DFT results

crystal & space group & case & method & crystal density [g/cm³] & nearest-neighbor distance averaged over all atoms [angstrom] & unit-cell edge length a [angstrom] & unit-cell edge length c [angstrom] & average distance d$_{avg}$ from V to the 12 nearest atoms [angstrom] & average distance d$_{avg}$ from Ta to the 12 nearest atoms [angstrom] \\
\hline
tetragonal TaVIr$_2$ & P4/mmm & (2,2) superlattice & r²SCAN & 17.30 & 2.693 & 2.817 & 14.91 & 2.703 & 2.813 \\